Computed values

Mn₃NbTa₂ (P4/mmm, no. 123) by r2SCAN => quadrupole coupling size (Nb) 1.91 MHz, highest NQR line (Nb) 0.318 MHz
AgPd₄V (Pmmm, no. 47) by r2SCAN => field gradient Vzz (V) 3.13 ×10²¹ V/m², field gradient's asymmetry (V) 0.00, quadrupole coupling size (V) 3.94 MHz, highest NQR line (V) 0.844 MHz, field gradient Vzz (Ag) 1.17 ×10²¹ V/m², field gradient's asymmetry (Ag) 0.17